Relaxed structures from a DFT study of an ordered monolayer of the phosphonic acid C10H6F17O3P (R-PO(OH)2 → RPO3H* + H*, R = 1H,1H,2H,2H-perfluorodecyl, H* on a surface anion) on bare rutile GeO2(110)

They can include metastable forms, forms that only their symmetry keeps from distorting, and reference structures, such as a clean host or a free molecule. Many lattices were held, and may come from another functional. Learned potentials proposed many of the starting structures, and made any amorphous part.

A slab (20 C, 34 F, 40 Ge, 12 H, 86 O and 2 P atoms), relaxed in rev-vdW-DF2 with the first 60 atoms held:
194
Lattice="11.6271 8.4022 0 -3.643 5.0413 0 0 0 48" pbc="T T F"
O -1.823 2.521 1
O 0.502 4.201 1
O 2.828 5.882 1
O 5.153 7.562 1
O 7.479 9.242 1
Ge -0.66 3.361 2.066
Ge 1.665 5.041 2.066
Ge 3.99 6.722 2.066
Ge 6.316 8.402 2.066
Ge 8.641 10.083 2.066
O 0.484 1.776 2.162
O 2.81 3.457 2.162
O -1.805 4.944 2.163
O 5.135 5.137 2.162
O 0.52 6.625 2.163
O 7.46 6.818 2.162
O 2.846 8.305 2.163
O 9.786 8.498 2.162
O 5.171 9.986 2.163
O 7.497 11.666 2.163
Ge 2.324 1.68 2.459
Ge 4.649 3.361 2.459
Ge 6.975 5.041 2.459
Ge 9.3 6.722 2.459
Ge 11.625 8.402 2.459
O 0.502 4.2 3.44
O 2.827 5.881 3.44
O 5.153 7.561 3.44
O 7.478 9.242 3.44
O 9.804 10.922 3.44
O 2.323 1.68 4.256
O 4.649 3.361 4.256
O 6.974 5.041 4.256
O 9.299 6.722 4.256
O 11.625 8.402 4.256
Ge 0.501 4.2 5.282
Ge 2.827 5.881 5.282
Ge 5.152 7.561 5.282
Ge 7.478 9.242 5.282
Ge 9.803 10.922 5.282
O 0.053 2.372 5.391
O 2.378 4.053 5.391
O -1.375 4.349 5.39
O 4.704 5.733 5.391
O 0.95 6.029 5.39
O 7.029 7.413 5.391
O 3.276 7.71 5.39
O 9.355 9.094 5.391
O 5.601 9.39 5.39
O 7.926 11.07 5.39
Ge 1.161 0.84 5.512
Ge 3.486 2.52 5.512
Ge 5.811 4.201 5.512
Ge 8.137 5.881 5.512
Ge 10.462 7.562 5.512
O 2.323 1.68 6.677
O 4.649 3.36 6.677
O 6.974 5.041 6.677
O 9.3 6.721 6.677
O 11.625 8.402 6.677
O 0.509 4.205 7.313
O 2.809 5.867 7.295
O 5.151 7.562 7.279
O 7.493 9.256 7.292
O 9.799 10.92 7.312
Ge -0.658 3.361 8.525
Ge 3.969 6.706 8.471
Ge 6.331 8.417 8.465
Ge 8.645 10.088 8.547
Ge 0 0.002 8.624
O 0.456 1.817 8.563
O 2.788 3.493 8.609
O -1.775 4.903 8.564
Ge 1.661 5.035 8.558
Ge 6.972 5.042 8.625
O 5.105 5.181 8.557
O 0.552 6.589 8.608
Ge -1.324 6.715 8.636
Ge 9.292 6.72 8.648
O 7.428 6.864 8.566
O 2.879 8.263 8.56
Ge 1.014 8.406 8.641
O 9.749 8.534 8.594
O 5.199 9.946 8.567
O 7.515 11.624 8.595
O 5.153 7.564 9.7
O -1.817 2.53 9.786
O 0.494 4.186 9.787
O 2.859 5.895 9.779
O 7.446 9.233 9.772
O 0.008 0.011 10.5
O 6.966 5.045 10.505
O -1.345 6.691 10.54
O 1.062 8.44 10.55
O 9.257 6.695 10.57
Ge 5.145 7.568 11.496
O 0.963 6.032 11.612
O 9.332 9.09 11.637
Ge -1.813 2.51 11.722
O 2.398 4.047 11.673
Ge 0.503 4.205 11.732
Ge -0.138 7.547 11.681
Ge 10.468 7.59 11.722
Ge 7.471 9.243 11.715
O 7.916 11.069 11.692
O 0.052 2.379 11.772
O -1.368 4.331 11.778
O 4.712 5.79 11.812
Ge 8.074 5.848 11.826
Ge -2.515 5.854 11.826
Ge 2.826 5.89 11.75
O 6.974 7.432 11.805
O 3.322 7.71 11.797
O 5.588 9.348 11.808
Ge 5.855 4.243 11.856
O 6.974 5.05 13.021
O -1.248 6.691 12.993
O 9.246 6.788 13.012
O 1.012 8.333 12.992
O 11.582 8.378 12.979
O 0.602 4.319 13.621
O 2.707 5.839 13.643
O 7.57 9.349 13.647
O 9.758 10.759 13.661
H 2.26 2.271 13.796
H 4.117 3.604 13.806
H 6.012 11.393 13.799
H 7.929 12.468 14.131
P 1.886 4.746 14.411
P 8.476 10.347 14.414
O 2.76 3.53 14.727
O 7.682 11.67 14.774
H 0.898 6.547 15.576
H 9.755 8.886 15.744
H -0.622 4.473 15.796
C 1.262 5.557 15.897
H 7.463 7.884 15.9
F 5.79 9.807 15.909
C 8.895 9.541 15.969
C 0.126 4.758 16.555
H 2.106 5.711 16.589
C 7.785 8.675 16.596
H 9.244 10.314 16.671
H 0.503 3.839 17.031
C 6.548 9.456 17.012
F -0.959 6.809 17.069
F -2.775 4.831 17.182
F 5.069 7.616 17.299
H 8.2 8.187 17.491
C -0.572 5.598 17.608
F 6.9 10.632 17.649
F 3.905 10.329 17.701
C 5.616 8.67 17.986
C -1.851 4.931 18.196
F 2.489 8.209 18.286
F -1.531 3.658 18.596
C 4.465 9.51 18.641
F 0.278 5.872 18.664
F 10.486 9.106 18.696
F 6.39 8.175 19.001
F 1.156 1.984 19.178
C 3.318 8.642 19.282
C -2.505 5.68 19.415
F 3.887 4.002 19.622
F 5.019 10.284 19.621
C 11.283 8.616 19.702
F 7.575 12.299 19.69
F 5.917 5.662 19.866
F 3.869 7.557 19.894
C 2.48 9.443 20.344
F 8.565 9.929 20.391
F -1.76 5.413 20.525
C 4.728 3.768 20.674
F 8.79 7.747 20.715
F 1.239 7.463 20.828
C 10.709 9.132 21.071
F -0.603 2.05 21.212
F 1.815 4.662 21.195
C 9.148 8.979 21.181
F 3.207 9.519 21.499
C 4.074 4.341 21.981
F 4.224 5.699 22.007
F 2.332 2.701 22.051
C 2.548 4.033 22.137
F 6.405 8.326 22.055
F 11.29 8.424 22.081
F 6.659 10.507 22.211
C 8.592 9.133 22.636
C 7.039 9.317 22.723
F 4.709 3.804 23.061
F 9.17 10.224 23.223
F 2.143 4.463 23.353
F 8.911 8.019 23.352
F 6.672 9.271 24.022

A slab (20 C, 34 F, 40 Ge, 12 H, 86 O and 2 P atoms), relaxed in rev-vdW-DF2 with the first 60 atoms held:
194
Lattice="3.3333 10.0826 0 -8.2938 1.6804 0 0 0 48" pbc="T T F"
O -4.149 0.84 1
O -1.823 2.521 1
O 0.502 4.201 1
O -5.466 7.562 1
O -3.141 9.242 1
Ge -2.986 1.681 2.066
Ge -0.66 3.361 2.066
Ge 1.665 5.041 2.066
Ge -4.303 8.402 2.066
Ge -1.978 10.083 2.066
O -6.456 1.584 2.163
O 0.484 1.776 2.162
O -4.131 3.264 2.163
O -1.805 4.945 2.163
O -5.484 5.137 2.162
O 0.52 6.625 2.163
O -3.159 6.818 2.162
O -0.833 8.498 2.162
O -5.448 9.986 2.163
O 1.492 10.179 2.162
Ge -0.002 0 2.459
Ge -5.97 3.361 2.459
Ge -3.645 5.041 2.459
Ge -1.319 6.722 2.459
Ge 1.006 8.402 2.459
O -4.149 0.84 3.44
O -1.824 2.52 3.44
O 0.502 4.2 3.44
O -5.466 7.561 3.44
O -3.141 9.242 3.44
O -0.002 0 4.256
O -5.971 3.361 4.256
O -3.645 5.041 4.256
O -1.32 6.722 4.256
O 1.006 8.402 4.256
Ge -4.149 0.84 5.282
Ge -1.824 2.52 5.282
Ge 0.502 4.201 5.282
Ge -5.467 7.561 5.282
Ge -3.141 9.242 5.282
O -2.272 0.692 5.391
O 0.053 2.372 5.391
O -3.701 2.668 5.39
O -1.375 4.349 5.39
O -5.915 5.733 5.391
O 0.95 6.029 5.39
O -3.59 7.413 5.391
O -1.264 9.094 5.391
O -5.018 9.39 5.39
O -2.693 11.07 5.39
Ge -7.133 2.52 5.512
Ge -4.808 4.201 5.512
Ge -2.482 5.881 5.512
Ge -0.157 7.562 5.512
Ge 2.168 9.242 5.512
O -0.002 -0.001 6.677
O -5.971 3.36 6.677
O -3.645 5.041 6.677
O -1.32 6.721 6.677
O 1.006 8.402 6.677
O -4.131 0.858 7.298
O -1.83 2.517 7.313
O 0.5 4.201 7.311
O -5.488 7.557 7.291
O -3.142 9.246 7.277
Ge -0.666 3.359 8.528
Ge 1.654 5.035 8.543
Ge -4.32 8.389 8.461
Ge -1.956 10.099 8.471
Ge 0 0.006 8.635
O -6.428 1.536 8.559
Ge -2.983 1.688 8.56
O 0.452 1.812 8.567
O -4.102 3.231 8.6
Ge -5.975 3.358 8.627
O -1.783 4.907 8.582
O -5.513 5.18 8.589
O 0.551 6.586 8.58
Ge -1.321 6.722 8.625
O -3.195 6.865 8.552
Ge 1.001 8.4 8.638
O -0.863 8.545 8.555
O -5.419 9.946 8.595
O 1.464 10.214 8.603
Ge -3.644 5.048 8.65
O -3.14 9.241 9.696
O -1.805 2.516 9.788
O 0.492 4.192 9.784
O -5.44 7.574 9.768
O -0.843 10.904 9.785
O -6.001 3.339 10.507
O -1.348 6.766 10.495
O -8.262 1.686 10.554
O -3.639 5.091 10.564
O 0.979 8.395 10.552
Ge -3.143 9.251 11.488
O -3.71 2.674 11.611
O 0.963 6.049 11.645
O -2.282 0.688 11.691
Ge -1.842 2.534 11.738
Ge -4.831 4.179 11.724
Ge 0.482 4.228 11.724
O -1.378 4.343 11.733
O -5.924 5.738 11.679
Ge -5.47 7.565 11.699
Ge 2.169 9.247 11.714
Ge -4.174 0.863 11.759
O 0.031 2.4 11.803
Ge -7.126 2.573 11.848
Ge -2.428 5.919 11.814
O -3.588 7.478 11.813
Ge -0.204 7.54 11.823
O -1.319 9.12 11.808
O -4.981 9.393 11.785
O -2.734 11.033 11.823
O -5.939 3.393 12.989
O -3.614 4.996 13.006
O -1.308 6.721 12.997
O 1.061 8.378 13.009
O 3.316 10.04 13.024
O -4.09 0.949 13.645
O -2.004 2.498 13.633
O -5.542 7.439 13.62
O 0.538 4.381 13.664
H -0.582 0.274 13.827
H -4.03 5.441 13.783
H 0.915 9.002 13.806
H -5.923 4.384 14.21
P -2.804 1.405 14.421
P -6.486 6.498 14.417
O 1.423 10.285 14.735
O -5.692 5.185 14.829
H -5.555 9.064 15.368
H -4.358 2.718 15.636
H -2.133 3.961 15.679
H 0.497 6.267 15.742
C -3.414 2.221 15.914
C 1.443 5.729 15.927
C -5.711 8.4 16.229
H -4.762 7.874 16.425
C -2.409 3.239 16.464
F -4.633 10.984 16.499
H -3.646 1.437 16.654
H -1.484 2.744 16.802
H 1.28 5.017 16.75
F -2.022 6.07 17.026
F -4.214 4.548 17.33
F 1.055 8.204 17.293
C 2.278 7.579 17.437
C -2.982 4.003 17.645
C -4.914 10.348 17.682
F -7.173 3.129 17.998
C -2.054 5.183 18.078
F -3.788 9.676 18.075
F -1.344 0.432 18.221
F -0.787 4.677 18.241
F 2.206 6.8 18.572
F -3.18 3.164 18.72
F -1.628 8.066 18.662
C 3.016 9.77 18.734
C -7.441 2.359 19.103
F -3.729 6.4 19.27
F -6.324 1.648 19.417
C -2.441 5.952 19.39
F -6.748 5.333 19.559
C -1.523 7.189 19.704
F -0.233 6.753 19.797
F 2.589 9.152 19.874
F -0.682 2.24 20.047
C 0.512 1.632 20.308
F -0.461 9.772 20.272
F -2.367 5.07 20.425
F -5.469 3.868 20.63
C -6.711 4.432 20.586
F -3.074 8.566 20.892
C -1.856 7.964 21.03
F -6.253 7.402 21.231
F -7.906 2.553 21.435
C -0.78 9.058 21.392
F 0.344 8.423 21.839
C -6.948 5.199 21.935
F 0.048 3.945 21.988
F -2.196 10.893 21.966
F -2.779 1.521 22.069
F -4.732 6.095 22.137
F -1.914 7.078 22.064
C -6.037 6.451 22.161
C -1.247 10.068 22.494
F -6.714 4.349 22.975
C -3.442 0.894 23.069
F -6.324 6.967 23.378
F -1.792 9.378 23.538
F 0.771 10.256 23.795
F -4.001 1.828 23.87
